First-principles data

otherwise H-covered Ge(001)-2×1, reaction Br* + H* → HBr(g) (recombinative desorption) at neighbouring atoms of two dimers in one row (Ge-Br and Ge-H), 2.56 nm² cell / HSE06-D3(BJ)//r2SCAN+rVV10 with a ωB97M-V cluster correction (remark: not checked against measurements) / reaction energy to the separated products 2.65 eV
the reaction CH3O* → CH3* + O* on Si-terminated TaSi2(10-12) / rev-vdW-DF2 (remark: not checked against measurements; the surface itself rearranges) / energy of reaction with all species adsorbed separately -1.27 eV
surface reaction acac(ads) → CH3C(O)CC(CH3)O(ads) + H(ads) on Mo(110), acac: acetylacetonate / rev-vdW-DF2 (remark: not checked against measurements) / energy of reaction with all species adsorbed separately -0.52 eV
bare Cu(111), reaction hexyne → C6H9* + H* (by C-H scission; hexyne = 3-hexyne), 0.88 nm² cell / optB88-vdW//r2SCAN+rVV10 (remark: not checked against measurements) / reaction energy to the adsorbed products relative to the separated reactants (annealed surface) -0.63 eV
H atom transfer from adsorbed SiHI to the Si-terminated C54-TiSi2(111) surface, leaving SiI* / r2SCAN+rVV10//rev-vdW-DF2 (remark: not checked against measurements) / energy of reaction with all species adsorbed separately 0.07 eV
reaction Ru(dmpd)2* → Ru(CH3C(CH)CHC(CH2)CH3)(dmpd)* + H* on Ru(10-15), dmpd: 2,4-dimethylpentadienyl / RPBE//rev-vdW-DF2 (remark: this method puts whole depositions too far uphill) / energy of reaction with all species adsorbed separately -1.54 eV
porous low-k organosilicate glass (SiCOH) with two methyl groups per three Si atoms (simulated as Si27C18O45H54), reaction Si-CH3 + H2 → Si-H + CH4 of one molecule with one Si-CH3 bond, arithmetic mean across 3 typical bonds / PBE0-D3(BJ) on r2SCAN+rVV10 geometries (remark: the same calculation in r2SCAN+rVV10 missed its lab check on reaction energies; the glass is a bond-switching model) / reaction energy E_rxn (w.r.t. the isolated molecule and bare glass, by-product outgassed, negative if downhill) -0.04 eV
loss of one H atom from adsorbed CH3CC to the Co(0001) surface, leaving CH2CC* and H* / r2SCAN+rVV10//rev-vdW-DF2 (remark: not checked against measurements) / energy of reaction with all species adsorbed separately 0.26 eV
hydroxyl-terminated α-Al2O3(0001), 15.3 bridging OH per nm², reaction O-H* + SiH(NMe2)3 → O-SiH(NMe2)2* + HNMe2 (first ligand exchange), slab model with a 1.37 nm² lateral cell / HSE06-D3(BJ)//r2SCAN+rVV10 (remark: not checked against measurements) / energy of the separated products relative to the separated reactants -1.04 eV / reaction energy from separated reactants to adsorbed products, before desorption -1.26 eV / product desorption energy 0.22 eV
1,3-CHD* → cyclo[CH2CHCHCHCHCH]* + H* on the Ir(111) surface, chd: 1,3-cyclohexadiene / RPBE//rev-vdW-DF2 (remark: not checked against measurements) / energy of reaction with all species adsorbed separately -0.35 eV
the reaction Ta((CH3)3CNH)(NH)* → Ta((CH3)3CN)(NH)* + H* on N-terminated ε-TaN(10-11) / rev-vdW-DF2 (remark: this method puts whole depositions too far uphill) / energy of reaction with all species adsorbed separately -0.84 eV
the reaction Al(N(CH3)2)F* → Al(N(CH3)2)* + F* on Al/Co-terminated CoAl(110) / r2SCAN+rVV10//rev-vdW-DF2 (remark: this method puts whole depositions too far uphill; the slab's lower magnetic state isn't used) / energy of reaction with all species adsorbed separately 0.70 eV
amorphous HfAl2O5, reaction Hf-O + HF → Hf-F + H-O of one molecule with one Hf-O bond, at one 2.29 Å bond picked as typical, with the attacked Hf bonded to 7 O, and the leaving O to 3 Hf at angles of 94° and 103° to the bond / r2SCAN on r2SCAN+rVV10 geometries (remark: the same calculation in r2SCAN+rVV10 missed its lab check on reaction energies; a learned potential made the glass; other bonds change too; the search is unsure in glasses with a metal; the molecule falls apart with no barrier) / ΔE_rxn (vs. free molecule + empty glass, negative = favourable) -0.55 eV
WCl6* + Si* → WCl5* + SiCl* on Si-terminated tetragonal WSi2(112) / optB88-vdW//rev-vdW-DF2 (remark: this method puts whole depositions too far uphill) / energy of reaction with all species adsorbed separately -0.95 eV
splitting of surface-bound Mo(NH)Br into surface-bound MoNBr and one hydrogen adatom on the (001) face of beta-Mo2N terminated by molybdenum and nitrogen / r2SCAN+rVV10//rev-vdW-DF2 (remark: this method puts whole depositions too far uphill) / energy of reaction with all species adsorbed separately -0.01 eV
the reaction CH3CH2CH2* → CH3CHCH2* + H* on Al/Ir-terminated IrAl(110) / RPBE//rev-vdW-DF2 (remark: not checked against measurements) / energy of reaction with all species adsorbed separately -0.49 eV
a-SiOC (9 at.% C, H-free, Si42C10O64 supercell), reaction Si-O + HF → Si-F + H-O of one molecule with one Si-O bond, single 1.67 Å bond picked for low TS energy, attacked Si 4-fold coordinated by O, leaving O 2-fold coordinated by Si, bond angle at that O 133° / r2SCAN on r2SCAN+rVV10 geometries (remark: the same calculation in r2SCAN+rVV10 missed its lab check on reaction energies; the glass is a bond-switching model) / ΔE_rxn (vs. free molecule + empty glass, negative = favourable) -1.74 eV
splitting of surface-bound C2H2 into 2 surface-bound CH fragments on the ruthenium/silicon-terminated (110) face of CsCl-type RuSi / rev-vdW-DF2 (remark: not checked against measurements) / energy of reaction with all species adsorbed separately 0.45 eV
splitting of Rh(CH3)Cl2* into RhCl2* + CH3* on the mixed aluminum/rhodium-terminated RhAl(110) surface / rev-vdW-DF2 (remark: this method puts whole depositions too far uphill) / energy of reaction with all species adsorbed separately -0.29 eV
loss of one H atom from adsorbed CHNH to the W(110) surface, leaving CNH* and H* / r2SCAN+rVV10//rev-vdW-DF2 (remark: not checked against measurements) / energy of reaction with all species adsorbed separately -0.11 eV
amorphous HfO2 surface bearing 6.7 OH groups per nm², reaction O-H* + Hf(MeCp)2Me(OMe) → O-Hf(MeCp)2Me* + MeOH (Hf(MeCp)2Me(OMe) = methoxo(methyl)bis(methylcyclopentadienyl)hafnium) at a full inhibitor layer of bis(dimethylamino)dimethylsilane (bound by SiMe2(NMe2)2 + H* → SiC4H12N* + C2H7N; 1.7 per nm²), less one molecule per cell,, 1.19 nm² of surface per supercell / HSE06-D3(BJ)//r2SCAN+rVV10 (remark: not checked against measurements; a spectator ligand has slipped on or left its metal; one patch of a glass that a learned potential made) / ΔE, separated reactants → adsorbed products -0.72 eV
amorphous SiO2 with 4.1 OH per nm², reaction O-[C4H12NSi]* + Hf(MeCp)2Me(OMe) → O-Hf(MeCp)2(OMe)* + [C4H12NSi]Me (Hf(MeCp)2Me(OMe) = methoxo(methyl)bis(methylcyclopentadienyl)hafnium) at a full inhibitor layer of bis(dimethylamino)dimethylsilane (bound by SiMe2(NMe2)2 + H* → SiC4H12N* + C2H7N; 2.1 per nm²), 1.45 nm² cell / optB88-vdW//r2SCAN+rVV10 (remark: not checked against measurements; one patch of a glass that a learned potential made; the slab has a lower form) / ΔE, separated reactants → adsorbed products -0.45 eV / reaction energy between isolated reactants and isolated products -0.32 eV
bare TiN(100), reaction acetone → C3H5O* + H* (by C-H scission, on the surface's metal atoms), 1.16 nm² cell / r2SCAN+rVV10 (remark: not checked against measurements) / ΔE, separated reactants → adsorbed products -1.25 eV
the reaction H2* + Br* → HBr* + H* on Al-terminated γ-TiAl(110) / optB88-vdW//rev-vdW-DF2 (remark: not checked against measurements) / energy of reaction with all species adsorbed separately 0.70 eV
Si(100)-(2×1), with one Cl on each dimer atom, reaction Cl* + Si2H6 → SiH3* + SiH3Cl, 1.18 nm² cell / rev-vdW-DF2//r2SCAN+rVV10 (remark: not checked against measurements) / reaction energy between isolated reactants and isolated products -0.30 eV
bond scission in SiBr2Cl* yielding SiBr2* + Cl* on hexagonal MoSi2(10-11) terminated by Si atoms / r2SCAN+rVV10//rev-vdW-DF2 (remark: not checked against measurements; the surface itself rearranges) / energy of reaction with all species adsorbed separately -0.88 eV
Si44O66 model of amorphous SiOₓ with x = 1.5, reaction Si-O + HF → Si-F + H-O of one molecule with one Si-O bond, single site selected for low E_TS, d(Si–O) = 1.66 Å, θ(Si–O–Si) = 121°, attacked Si bonded to 3 O + 1 Si, leaving O to 2 Si / PBE0-D3(BJ) on r2SCAN+rVV10 geometries (remark: the same calculation in r2SCAN+rVV10 missed its lab check on reaction energies; the glass is a bond-switching model) / ΔE_rxn (vs. free molecule + empty glass, negative = favourable) -0.32 eV
the reaction HI* + O* → OH* + I* on Rh(111) / RPBE//rev-vdW-DF2 (remark: not checked against measurements) / energy of reaction with all species adsorbed separately -1.54 eV
the reaction SiClCH3* → SiCH3* + Cl* on Si-terminated PtSi(011) (axes b < a < c) / rev-vdW-DF2 (remark: not checked against measurements) / energy of reaction with all species adsorbed separately -0.44 eV
formation of cyclo[C(CH3)CH2CH2CHCH]* and H* from cyclo[C(CH3)CH2CH2CH2CH]* on the Pt(111) facet / RPBE//rev-vdW-DF2 (remark: not checked against measurements) / energy of reaction with all species adsorbed separately -0.06 eV
the reaction CH2NH2* → CH2* + NH2* on Al-terminated Al3Ti(110) / r2SCAN+rVV10//rev-vdW-DF2 (remark: not checked against measurements) / energy of reaction with all species adsorbed separately -0.85 eV
amorphous Si3N4 with 4.3 NH2 and 4.3 NH per nm², reaction N-H* + SiH3(nBu) → N-SiH2(nBu)* + H2 (SiH3(nBu) = butylsilane), 1.16 nm² cell / rev-vdW-DF2//r2SCAN+rVV10 (remark: not checked against measurements; its edge-sharing tetrahedra may be unusually reactive; one patch of a glass that a learned potential made; the slab has a lower form) / ΔE, separated reactants → adsorbed products -0.88 eV / reaction energy between isolated reactants and isolated products -0.82 eV / by-product desorption energy 0.06 eV